Relaxed structures from a DFT study of atomic Cl adsorbed on Si-terminated CoSi2(111) precovered with 1.3 iPr-amd per nm²

They can include metastable forms and reference structures, such as a clean host or a free molecule. Learned potentials proposed many of the starting structures, and made any amorphous part.

A slab (C16ClCo48H34N4Si96), relaxed in rev-vdW-DF2 with the first 72 atoms held:
199
Lattice="13.1029 0 0 -6.5515 11.3475 0 0 0 27.5" pbc="T T F"
Si 4.368 0 6
Si 10.919 0 6
Si 1.092 1.891 6
Si 7.643 1.891 6
Si -2.184 3.783 6
Si 4.368 3.783 6
Si 1.092 5.674 6
Si 7.643 5.674 6
Si -2.184 7.565 6
Si 4.368 7.565 6
Si -5.46 9.456 6
Si 1.092 9.456 6
Co 2.184 0 6.772
Co 8.735 0 6.772
Co -1.092 1.891 6.772
Co 5.46 1.891 6.772
Co 2.184 3.783 6.772
Co 8.735 3.783 6.772
Co -1.092 5.674 6.772
Co 5.459 5.674 6.772
Co -4.368 7.565 6.772
Co 2.184 7.565 6.772
Co -1.092 9.456 6.772
Co 5.459 9.456 6.772
Si 0 0 7.544
Si 6.551 0 7.544
Si 3.276 1.891 7.544
Si 9.827 1.891 7.544
Si 0 3.783 7.544
Si 6.551 3.783 7.544
Si -3.276 5.674 7.544
Si 3.276 5.674 7.544
Si 0 7.565 7.544
Si 6.551 7.565 7.544
Si -3.276 9.456 7.544
Si 3.276 9.456 7.544
Si 2.184 0 9.088
Si 8.735 0 9.088
Si -1.092 1.891 9.088
Si 5.46 1.891 9.088
Si 2.184 3.783 9.088
Si 8.735 3.783 9.088
Si -1.092 5.674 9.088
Si 5.459 5.674 9.088
Si -4.368 7.565 9.088
Si 2.184 7.565 9.088
Si -1.092 9.456 9.088
Si 5.459 9.456 9.088
Co 0 0 9.861
Co 6.551 0 9.861
Co 3.276 1.891 9.861
Co 9.827 1.891 9.861
Co 0 3.783 9.861
Co 6.551 3.783 9.861
Co -3.276 5.674 9.861
Co 3.276 5.674 9.861
Co 0 7.565 9.861
Co 6.551 7.565 9.861
Co -3.276 9.456 9.861
Co 3.276 9.456 9.861
Si 4.368 0 10.633
Si 10.919 0 10.633
Si 1.092 1.891 10.633
Si 7.643 1.891 10.633
Si -2.184 3.783 10.633
Si 4.368 3.783 10.633
Si 1.092 5.674 10.633
Si 7.643 5.674 10.633
Si -2.184 7.565 10.633
Si 4.368 7.565 10.633
Si -5.46 9.456 10.633
Si 1.092 9.456 10.633
Si 6.539 0.022 12.189
Si 3.271 1.888 12.182
Si 9.82 1.896 12.182
Si -0.008 3.768 12.19
Si 6.559 3.789 12.18
Si 3.27 5.669 12.181
Si 9.827 5.668 12.182
Si -0.001 7.558 12.181
Si 6.577 7.565 12.189
Si -3.274 9.466 12.18
Si 3.273 9.451 12.168
Si -6.543 11.343 12.182
Co 4.371 3.776 12.925
Co 1.085 5.662 12.93
Co -2.191 7.565 12.925
Co 4.373 7.562 12.926
Co 1.087 9.46 12.926
Co 4.366 11.344 12.909
Co 4.351 0.016 12.978
Co 1.097 1.877 12.954
Co 7.646 1.915 12.955
Co 10.904 3.78 12.954
Co 7.665 5.667 12.978
Co -5.44 9.471 12.955
Si 8.732 0.001 13.664
Si 5.466 1.907 13.734
Si 12.007 1.884 13.69
Si 2.185 3.775 13.71
Si -1.099 5.671 13.71
Si 5.468 5.673 13.666
Si -4.357 7.578 13.734
Si 2.182 7.561 13.684
Si -1.097 9.463 13.666
Si 5.462 9.454 13.664
Si 2.181 0.002 13.796
Si 8.739 3.781 13.796
Si 4.372 3.809 15.222
Si 1.085 5.661 15.237
Si -2.163 7.581 15.222
Si 4.348 7.554 15.246
Si 1.093 9.434 15.246
Si 4.344 11.307 15.198
Si 4.336 0.023 15.296
Si 1.102 1.891 15.26
Si 7.641 1.916 15.271
Si -2.189 3.791 15.26
Si 7.68 5.658 15.296
Si -5.436 9.466 15.271
Co 5.466 5.672 15.937
Co 5.444 9.429 15.944
Co -1.096 9.461 15.937
Co 2.168 11.32 15.944
Co 12.007 1.884 15.979
Co 2.19 3.762 16.027
Co -1.113 5.669 16.027
Co 2.179 7.557 15.979
Co 5.452 1.922 16.055
Co -4.337 7.574 16.056
Co 2.149 0.004 16.191
Co 8.756 3.755 16.191
Si 6.556 0.009 16.617
Si 9.853 1.774 16.584
Si 3.273 5.671 16.64
Si -0.001 7.561 16.64
Si 6.557 7.573 16.617
Si 6.438 11.311 16.584
Si 0.001 3.784 16.653
Si 3.328 1.957 16.759
Si 6.545 3.792 16.76
Si -3.245 5.752 16.759
Si -3.264 9.456 16.76
Si 3.275 9.454 16.782
N 2.669 0.757 18.069
N 9.148 4.581 18.068
H 0.822 1.677 18.238
H 10.868 3.441 18.238
N 6.838 4.493 18.511
N -2.803 10.06 18.511
H 4.869 4.043 18.805
C 8.008 5.008 18.804
H -2.207 8.13 18.804
C -2.942 11.33 18.804
H 5.099 6.624 18.928
Cl 3.294 9.488 18.947
H -0.088 9.622 18.93
C 1.556 1.291 18.965
C 10.167 3.884 18.966
H 8.863 2.135 19.133
H -5.858 10.634 19.133
H 2.492 3.237 19.315
H -1.719 5.668 19.315
C 5.642 4.553 19.41
C -2.153 9.054 19.41
H 5.499 0.43 19.682
H 4.327 1.754 19.735
H 9.182 6.517 19.733
H 7.449 6.869 19.68
C 0.906 0.165 19.764
C 4.44 0.676 19.841
C 9.517 2.758 19.764
C 5.08 5.929 19.779
C 8.192 6.075 19.84
C -0.68 9.257 19.779
C 1.917 2.477 19.866
C -2.089 4.79 19.865
H 4.024 5.801 20.064
H -0.262 8.278 20.065
H -0.053 0.515 20.175
H 10.3 2.103 20.176
H 0.974 2.956 20.177
H -1.204 4.213 20.177
H 6.324 2.725 20.396
H -4.077 8.73 20.394
H 8.924 3.149 20.607
H 5.598 6.387 20.633
H -0.544 9.934 20.634
H -5.011 11.195 20.607
C 5.912 3.708 20.659
C -3.019 8.865 20.658
H 2.453 2.184 20.779
H -2.612 5.108 20.779
H 4.171 0.388 20.871
H 8.078 5.699 20.87
H 4.97 3.564 21.21
H -2.674 7.977 21.209
H 6.615 4.209 21.34
H -2.938 9.724 21.34

A slab (C16ClCo48H34N4Si96), relaxed in rev-vdW-DF2 with the first 72 atoms held:
199
Lattice="13.1029 0 0 -6.5515 11.3475 0 0 0 27.5" pbc="T T F"
Si 4.368 0 6
Si 10.919 0 6
Si 1.092 1.891 6
Si 7.643 1.891 6
Si -2.184 3.783 6
Si 4.368 3.783 6
Si 1.092 5.674 6
Si 7.643 5.674 6
Si -2.184 7.565 6
Si 4.368 7.565 6
Si -5.46 9.456 6
Si 1.092 9.456 6
Co 2.184 0 6.772
Co 8.735 0 6.772
Co -1.092 1.891 6.772
Co 5.46 1.891 6.772
Co 2.184 3.783 6.772
Co 8.735 3.783 6.772
Co -1.092 5.674 6.772
Co 5.459 5.674 6.772
Co -4.368 7.565 6.772
Co 2.184 7.565 6.772
Co -1.092 9.456 6.772
Co 5.459 9.456 6.772
Si 0 0 7.544
Si 6.551 0 7.544
Si 3.276 1.891 7.544
Si 9.827 1.891 7.544
Si 0 3.783 7.544
Si 6.551 3.783 7.544
Si -3.276 5.674 7.544
Si 3.276 5.674 7.544
Si 0 7.565 7.544
Si 6.551 7.565 7.544
Si -3.276 9.456 7.544
Si 3.276 9.456 7.544
Si 2.184 0 9.088
Si 8.735 0 9.088
Si -1.092 1.891 9.088
Si 5.46 1.891 9.088
Si 2.184 3.783 9.088
Si 8.735 3.783 9.088
Si -1.092 5.674 9.088
Si 5.459 5.674 9.088
Si -4.368 7.565 9.088
Si 2.184 7.565 9.088
Si -1.092 9.456 9.088
Si 5.459 9.456 9.088
Co 0 0 9.861
Co 6.551 0 9.861
Co 3.276 1.891 9.861
Co 9.827 1.891 9.861
Co 0 3.783 9.861
Co 6.551 3.783 9.861
Co -3.276 5.674 9.861
Co 3.276 5.674 9.861
Co 0 7.565 9.861
Co 6.551 7.565 9.861
Co -3.276 9.456 9.861
Co 3.276 9.456 9.861
Si 4.368 0 10.633
Si 10.919 0 10.633
Si 1.092 1.891 10.633
Si 7.643 1.891 10.633
Si -2.184 3.783 10.633
Si 4.368 3.783 10.633
Si 1.092 5.674 10.633
Si 7.643 5.674 10.633
Si -2.184 7.565 10.633
Si 4.368 7.565 10.633
Si -5.46 9.456 10.633
Si 1.092 9.456 10.633
Si 3.248 1.895 12.182
Si 9.829 1.892 12.171
Si 0.02 3.809 12.18
Si 6.555 3.793 12.177
Si 3.271 5.678 12.165
Si 9.839 5.651 12.182
Si -0.011 7.572 12.177
Si 6.519 7.561 12.186
Si -3.281 9.453 12.177
Si 3.283 9.482 12.18
Si -6.548 11.343 12.175
Si 0.012 11.325 12.181
Co 4.371 0.003 12.912
Co 7.641 1.888 12.911
Co 4.363 3.786 12.925
Co 7.652 5.689 12.943
Co -2.204 7.562 12.94
Co 7.641 9.441 12.948
Co 10.934 0.035 12.969
Co 1.055 1.899 12.97
Co -2.154 3.749 12.959
Co 1.107 5.715 12.963
Co 4.319 7.572 12.968
Co 1.11 9.428 12.97
Si 2.183 -0.001 13.664
Si 8.735 0.004 13.694
Si 5.458 1.892 13.683
Si 2.187 3.795 13.676
Si 8.737 3.779 13.678
Si -1.091 5.678 13.683
Si 5.452 5.676 13.673
Si 8.726 7.562 13.745
Si -1.098 9.455 13.691
Si 5.453 9.46 13.669
Si -1.08 1.885 13.817
Si 2.178 7.572 13.822
Si 4.379 0.007 15.206
Si 7.618 1.884 15.198
Si 4.38 3.762 15.237
Si 7.662 5.664 15.247
Si -2.223 7.554 15.229
Si 10.955 0.058 15.281
Si 1.053 1.879 15.296
Si -2.144 3.713 15.255
Si 1.14 5.717 15.274
Si 4.307 7.537 15.287
Si 1.097 9.435 15.277
Si 7.655 9.434 15.263
Co 2.18 -0.001 15.938
Co 5.469 5.653 15.95
Co 5.451 9.451 15.942
Co 5.464 1.877 15.998
Co 2.196 3.774 15.952
Co 8.757 3.768 15.97
Co -1.091 5.654 15.973
Co -1.088 9.445 15.993
Co 2.176 11.337 15.992
Co 8.729 7.563 16.104
Co 12.007 1.892 16.399
Co 2.171 7.561 16.405
Si 3.282 1.873 16.633
Si 9.708 1.872 16.632
Si 6.574 3.762 16.638
Si 0.079 3.862 16.608
Si 9.87 5.595 16.643
Si -0.114 7.539 16.609
Si 6.474 7.561 16.587
Si -3.243 9.531 16.619
Si 3.337 9.534 16.596
Si 6.54 0.008 16.677
Si 6.579 11.285 16.742
Si 3.31 5.607 16.756
H -2.136 3.72 18.233
H 1.117 9.385 18.226
H -5.451 9.583 18.35
N -1.086 1.975 18.447
H 4.399 3.928 18.368
N 2.188 7.653 18.447
Cl -3.891 6.738 18.455
N 3.349 5.662 18.566
N -6.494 11.319 18.555
C -1.78 3.133 19.095
C 1.473 8.8 19.088
C -0.493 1.038 19.18
C 4.037 4.522 19.227
C 2.792 6.727 19.185
C -5.817 10.171 19.212
H 9.48 1.979 19.331
H 2.238 3.318 19.338
H 0.045 4.317 19.317
H -0.367 7.632 19.288
H 5.479 8.975 19.301
H 3.285 9.999 19.336
H 5.901 5.622 19.429
H -3.955 11.267 19.445
C 0.196 8.4 19.843
C 10.046 2.759 19.864
H 9.4 3.649 19.924
C -0.879 4.1 19.877
H -0.457 9.283 19.924
C 2.352 9.78 19.879
C 3.09 3.583 19.982
C 5.3 4.904 20.007
H -1.419 5.054 19.992
C 6.329 9.229 19.952
C -4.559 10.537 20.006
H 1.805 10.732 19.973
H -3.949 9.629 20.139
H 3.631 2.655 20.226
H 5.912 4 20.151
H 6.865 8.295 20.189
C -0.348 1.149 20.676
C 2.942 6.852 20.68
H 0.604 1.65 20.911
H 10.228 2.407 20.89
H -0.605 3.742 20.878
H 2.705 4 20.924
H 3.881 7.38 20.907
H 0.376 8.021 20.859
H 2.609 9.435 20.89
H 5.942 9.64 20.896
H 5.091 5.327 20.999
H -4.775 10.943 21.004
H 12.77 0.164 21.147
H 11.948 1.727 21.124
H 2.122 7.411 21.13
H 2.986 5.872 21.157

A slab (C16ClCo48H34N4Si96), relaxed in rev-vdW-DF2 with the first 72 atoms held:
199
Lattice="13.1029 0 0 -6.5515 11.3475 0 0 0 27.5" pbc="T T F"
Si 4.368 0 6
Si 10.919 0 6
Si 1.092 1.891 6
Si 7.643 1.891 6
Si -2.184 3.783 6
Si 4.368 3.783 6
Si 1.092 5.674 6
Si 7.643 5.674 6
Si -2.184 7.565 6
Si 4.368 7.565 6
Si -5.46 9.456 6
Si 1.092 9.456 6
Co 2.184 0 6.772
Co 8.735 0 6.772
Co -1.092 1.891 6.772
Co 5.46 1.891 6.772
Co 2.184 3.783 6.772
Co 8.735 3.783 6.772
Co -1.092 5.674 6.772
Co 5.459 5.674 6.772
Co -4.368 7.565 6.772
Co 2.184 7.565 6.772
Co -1.092 9.456 6.772
Co 5.459 9.456 6.772
Si 0 0 7.544
Si 6.551 0 7.544
Si 3.276 1.891 7.544
Si 9.827 1.891 7.544
Si 0 3.783 7.544
Si 6.551 3.783 7.544
Si -3.276 5.674 7.544
Si 3.276 5.674 7.544
Si 0 7.565 7.544
Si 6.551 7.565 7.544
Si -3.276 9.456 7.544
Si 3.276 9.456 7.544
Si 2.184 0 9.088
Si 8.735 0 9.088
Si -1.092 1.891 9.088
Si 5.46 1.891 9.088
Si 2.184 3.783 9.088
Si 8.735 3.783 9.088
Si -1.092 5.674 9.088
Si 5.459 5.674 9.088
Si -4.368 7.565 9.088
Si 2.184 7.565 9.088
Si -1.092 9.456 9.088
Si 5.459 9.456 9.088
Co 0 0 9.861
Co 6.551 0 9.861
Co 3.276 1.891 9.861
Co 9.827 1.891 9.861
Co 0 3.783 9.861
Co 6.551 3.783 9.861
Co -3.276 5.674 9.861
Co 3.276 5.674 9.861
Co 0 7.565 9.861
Co 6.551 7.565 9.861
Co -3.276 9.456 9.861
Co 3.276 9.456 9.861
Si 4.368 0 10.633
Si 10.919 0 10.633
Si 1.092 1.891 10.633
Si 7.643 1.891 10.633
Si -2.184 3.783 10.633
Si 4.368 3.783 10.633
Si 1.092 5.674 10.633
Si 7.643 5.674 10.633
Si -2.184 7.565 10.633
Si 4.368 7.565 10.633
Si -5.46 9.456 10.633
Si 1.092 9.456 10.633
Si 0 0.011 12.177
Si 6.542 0.001 12.181
Si 3.278 1.896 12.192
Si 9.842 1.894 12.176
Si -0.003 3.773 12.18
Si 6.551 3.791 12.181
Si -3.274 5.671 12.193
Si 3.289 5.67 12.175
Si -0.01 7.564 12.18
Si 6.551 7.553 12.178
Si -3.276 9.458 12.179
Si 3.284 9.456 12.189
Co 7.649 1.899 12.909
Co 1.098 5.664 12.909
Co 1.071 9.456 12.944
Co 7.635 9.458 12.9
Co 10.94 0.015 12.963
Co 1.087 1.898 12.951
Co -2.172 3.773 12.958
Co 4.381 3.794 12.959
Co 7.637 5.669 12.952
Co -2.187 7.579 12.957
Co 4.387 7.55 12.966
Co -2.185 11.338 12.958
Si 8.742 0.004 13.649
Si 2.189 7.559 13.648
Si 2.174 0 13.709
Si 5.461 1.888 13.693
Si 2.195 3.787 13.713
Si 8.743 3.779 13.711
Si -1.093 5.68 13.691
Si 8.723 7.567 13.708
Si 5.459 9.457 13.713
Si -1.082 1.899 13.785
Si 5.471 5.667 13.788
Si -1.101 9.456 13.77
Si 7.645 1.879 15.19
Si 1.091 5.679 15.19
Si 1.057 9.456 15.247
Si 7.618 9.453 15.163
Si 10.953 0.027 15.276
Si 1.095 1.892 15.258
Si -2.172 3.77 15.272
Si 4.38 3.788 15.271
Si 7.646 5.665 15.259
Si 4.401 7.529 15.279
Si -2.233 7.599 15.267
Si -2.231 11.309 15.269
Co 2.181 7.561 15.917
Co 2.185 11.346 15.921
Co 5.433 1.851 15.993
Co 2.195 3.806 16.028
Co 8.747 3.751 16.025
Co -1.12 5.707 15.992
Co 8.682 7.568 16.022
Co 5.456 9.451 16.037
Co -4.419 11.336 16.021
Co -1.105 9.453 16.149
Co -1.057 1.925 16.179
Co 5.494 5.631 16.185
Si 6.607 0.048 16.605
Si 6.586 3.656 16.606
Si 0.032 3.904 16.61
Si 0.054 7.514 16.599
Si 3.268 9.452 16.589
Si 3.262 1.887 16.661
Si 9.825 1.879 16.711
Si 3.272 5.684 16.709
Si 9.814 5.671 16.66
Si -3.421 9.454 16.726
Si 6.553 7.642 16.763
Si 6.556 11.265 16.754
N 12.409 1.099 18.079
N 5.855 6.446 18.086
H 1.056 2.189 18.229
H 7.613 5.368 18.223
N 10.097 1.272 18.485
N 3.541 6.281 18.486
Cl -1.957 9.448 18.456
H 8.133 1.791 18.701
H 1.578 5.759 18.692
C 11.255 0.763 18.828
C 4.703 6.773 18.841
C 0.367 1.744 18.965
C 6.924 5.804 18.965
H 1.827 8.332 19.028
H 1.812 10.574 19.038
H -0.865 3.539 19.183
H 5.706 4.001 19.176
H 8.047 7.661 19.27
H -5.052 11.241 19.267
C 8.884 1.319 19.36
C 2.324 6.235 19.355
C 1.223 0.803 19.822
C -0.237 2.872 19.796
C 6.333 4.666 19.791
C 7.782 6.746 19.82
C 1.718 7.568 19.809
H 5.77 10.576 19.849
C 1.732 11.336 19.825
H 5.741 8.322 19.865
H 7.21 0.146 20.016
H 8.73 6.227 20.037
H 0.639 7.418 19.968
C 4.871 7.678 20.024
H 4.006 10.495 20.035
C 4.863 11.171 19.986
H 2.165 1.327 20.052
H 3.986 8.306 20.149
H 9.482 3.256 20.161
H 0.576 3.473 20.225
H 7.153 4.066 20.208
H 2.917 4.301 20.166
C 9.149 2.272 20.526
C 2.58 5.285 20.525
H -0.844 2.492 20.633
H 5.73 5.033 20.636
H 0.754 0.532 20.778
H 7.322 7.008 20.783
H 2.143 7.935 20.755
H 2.182 10.961 20.756
H 11.487 0.352 20.951
H 5.025 7.118 20.96
H 8.222 2.402 21.104
H 1.649 5.156 21.096
H 9.911 1.875 21.212
H 3.336 5.686 21.217

A slab (C16ClCo48H34N4Si96), relaxed in rev-vdW-DF2 with the first 72 atoms held:
199
Lattice="13.1029 0 0 -6.5515 11.3475 0 0 0 27.5" pbc="T T F"
Si 4.368 0 6
Si 10.919 0 6
Si 1.092 1.891 6
Si 7.643 1.891 6
Si -2.184 3.783 6
Si 4.368 3.783 6
Si 1.092 5.674 6
Si 7.643 5.674 6
Si -2.184 7.565 6
Si 4.368 7.565 6
Si -5.46 9.456 6
Si 1.092 9.456 6
Co 2.184 0 6.772
Co 8.735 0 6.772
Co -1.092 1.891 6.772
Co 5.46 1.891 6.772
Co 2.184 3.783 6.772
Co 8.735 3.783 6.772
Co -1.092 5.674 6.772
Co 5.459 5.674 6.772
Co -4.368 7.565 6.772
Co 2.184 7.565 6.772
Co -1.092 9.456 6.772
Co 5.459 9.456 6.772
Si 0 0 7.544
Si 6.551 0 7.544
Si 3.276 1.891 7.544
Si 9.827 1.891 7.544
Si 0 3.783 7.544
Si 6.551 3.783 7.544
Si -3.276 5.674 7.544
Si 3.276 5.674 7.544
Si 0 7.565 7.544
Si 6.551 7.565 7.544
Si -3.276 9.456 7.544
Si 3.276 9.456 7.544
Si 2.184 0 9.088
Si 8.735 0 9.088
Si -1.092 1.891 9.088
Si 5.46 1.891 9.088
Si 2.184 3.783 9.088
Si 8.735 3.783 9.088
Si -1.092 5.674 9.088
Si 5.459 5.674 9.088
Si -4.368 7.565 9.088
Si 2.184 7.565 9.088
Si -1.092 9.456 9.088
Si 5.459 9.456 9.088
Co 0 0 9.861
Co 6.551 0 9.861
Co 3.276 1.891 9.861
Co 9.827 1.891 9.861
Co 0 3.783 9.861
Co 6.551 3.783 9.861
Co -3.276 5.674 9.861
Co 3.276 5.674 9.861
Co 0 7.565 9.861
Co 6.551 7.565 9.861
Co -3.276 9.456 9.861
Co 3.276 9.456 9.861
Si 4.368 0 10.633
Si 10.919 0 10.633
Si 1.092 1.891 10.633
Si 7.643 1.891 10.633
Si -2.184 3.783 10.633
Si 4.368 3.783 10.633
Si 1.092 5.674 10.633
Si 7.643 5.674 10.633
Si -2.184 7.565 10.633
Si 4.368 7.565 10.633
Si -5.46 9.456 10.633
Si 1.092 9.456 10.633
Si 6.567 0.026 12.184
Si 3.275 1.893 12.174
Si 9.845 1.862 12.184
Si -0.034 3.782 12.178
Si 6.568 3.779 12.168
Si -3.271 5.667 12.176
Si 3.288 5.702 12.184
Si 6.568 7.537 12.183
Si -0.004 7.569 12.177
Si -3.305 9.457 12.186
Si 3.281 9.453 12.167
Si 6.552 11.338 12.176
Co 1.085 1.892 12.921
Co 4.381 3.79 12.918
Co 1.087 5.673 12.926
Co -2.189 7.57 12.917
Co 1.094 9.463 12.93
Co -2.186 11.346 12.919
Co 7.675 1.92 12.977
Co 10.874 3.773 12.981
Co 7.676 5.638 12.973
Co 4.393 7.597 12.981
Co 7.605 9.447 12.974
Co 4.395 11.309 12.969
Si 2.182 3.789 13.634
Si 2.179 0 13.689
Si -1.09 1.887 13.687
Si 5.464 1.893 13.665
Si -1.098 5.673 13.686
Si 5.473 5.671 13.664
Si -4.366 7.559 13.699
Si 2.183 7.572 13.669
Si -1.095 9.461 13.686
Si 2.194 11.34 13.677
Si 8.732 3.772 13.844
Si 5.463 9.451 13.837
Si 1.098 1.919 15.222
Si 4.37 3.788 15.226
Si 1.07 5.67 15.245
Si -2.178 7.583 15.208
Si 1.064 9.467 15.244
Si -2.194 11.338 15.222
Si 7.639 1.932 15.304
Si 10.87 3.785 15.304
Si 7.671 5.61 15.288
Si 4.362 7.625 15.308
Si 7.617 9.455 15.285
Si 4.387 11.289 15.283
Co 5.446 1.889 15.94
Co 2.193 3.79 15.901
Co 5.452 5.691 15.933
Co 2.159 7.579 15.944
Co 8.725 0.007 15.951
Co -1.1 1.905 15.974
Co -1.106 5.656 15.979
Co 8.73 7.563 15.995
Co -1.111 9.456 15.996
Co -4.379 11.336 15.988
Co 8.708 3.78 16.431
Co 5.459 9.469 16.416
Si 6.529 0.003 16.629
Si 0.041 0.118 16.624
Si 9.866 1.798 16.612
Si 3.264 1.881 16.607
Si 3.26 5.69 16.575
Si -3.227 5.773 16.648
Si 6.586 7.474 16.601
Si -0.028 7.551 16.644
Si 0.028 3.784 16.743
Si 6.45 3.796 16.741
Si -3.267 9.453 16.679
Si 3.197 9.47 16.754
H 7.551 9.477 18.243
H 4.383 3.735 18.304
H 10.758 3.765 18.317
H 1.183 9.336 18.353
N 6.406 3.749 18.546
N 8.712 3.725 18.474
N 5.513 9.416 18.456
N 3.208 9.399 18.563
Cl 0.499 3.777 18.869
C 6.862 9.459 19.103
C 5.06 3.749 19.178
C 7.593 3.679 19.19
C 10.045 3.741 19.156
C 1.873 9.357 19.216
C 4.406 9.352 19.189
H 8.257 0.168 19.337
H 0.223 0.29 19.309
H 10.149 1.568 19.341
H 4.96 5.914 19.277
H 6.986 7.288 19.345
H 5.061 1.588 19.423
H -3.146 5.91 19.384
H 1.912 7.19 19.411
C 10.399 2.465 19.932
C -2.781 5.032 19.941
C 4.721 5.05 19.915
C 7.264 8.204 19.891
C -5.951 10.762 19.862
C 4.715 2.48 19.966
C 1.581 8.067 19.99
H 8.361 8.198 19.99
C 1.512 10.639 19.974
H -4.86 10.883 19.95
H 3.619 2.414 20.058
H 11.487 2.456 20.096
H -1.692 5.141 20.058
H 3.637 5.066 20.117
H 0.492 7.978 20.13
H 0.436 10.62 20.208
C 7.579 3.483 20.685
C 4.431 9.165 20.684
H 7.484 2.408 20.906
H 9.903 2.383 20.908
H 9.872 5.056 20.944
H 5.242 5.165 20.877
H 4.41 8.088 20.914
H 6.833 8.153 20.9
H 2.056 10.767 20.922
H 6.728 10.796 20.876
H 5.137 2.468 20.98
H 2.048 8.036 20.983
H 6.726 3.993 21.139
H 5.325 9.591 21.137
H 8.486 3.848 21.161
H 3.559 9.623 21.154
